First-principles data

In5AlP4Sb2 (P3m1), neutral P vacancy (site 1 of 4), 36-atom cell, from the pure elements by SevenNet-0 (machine-learned potential) → defect formation energy 1.13 eV
cubic In2Si2O7 (indium disilicate) (Fd-3m, cubic), substitutional Nb impurity at the Si site (Nb_Si), 1 of 8 replaced by DFT (LDA) (remark: doubtful: it includes the strain energy of another functional's geometry) → substitutional energy 2.48 eV
tetragonal ScPd5Zn4(110) slab (P4/mmm, tetragonal), 9.0-Å-thick slab by SOGGA → DOS within ~0.2 eV of EF 0.339 states/eV per atom
Ba2CaAu (P4/mmm), neutral Ca vacancy, 32-atom cell, from the pure elements by PET-OMAD-S (machine-learned potential) → defect formation energy 0.57 eV
tetragonal Fe2Ir2Mn2AlGa (P-4m2, tetragonal) by DFT-r2SCAN → calculated E_gap 0.00 eV
rhombohedral Ni3Cu (R-3m, rhombohedral) by DFT-HSE06 → DOS within ~0.2 eV of EF 0.227 states/eV per atom, spin polarization P close to the Fermi level -7.43 %, largest atomic spin magnetic moment 1.031 μB
hexagonal Ca2Cu2AsSb (P-6m2, hexagonal), neutral Cu monovacancy (V_Cu) (next to 3 Sb), 24 atoms per supercell, pure elements as reference by DFT-r2SCAN → defect formation energy -0.03 eV
tetragonal Ru4Pt2CoNiAl8 (I4/mmm, tetragonal) by PET-OMat-S (machine-learned potential) → volume 13.4 A^3/atom